Calculated properties

aluminum niobate (P4̄m2, no. 115) was studied in r2SCAN meta-GGA, where its E_f equals -2.88 eV per atom. AuAg₉In₂ (Cmmm, no. 65) (under 12 GPa pressure) was studied in GGA-PBE, where its electronic DOS in a window of about ±0.4 eV centered on the Fermi energy equals 0.282 states/eV per atom.